First-principles data

According to PBEsol, strontium hafnate in P4/mbm has a unit cell dimension a of 5.713 Å, a lattice parameter c of 4.135 Å, a mass density of 7.729 g/cc and a nearest-neighbor distance averaged over all atoms of 2.174 Å. Experimentally, SrHfO3 (perovskite) has a density of 7.74 g/cm³ (from unit-cell volume).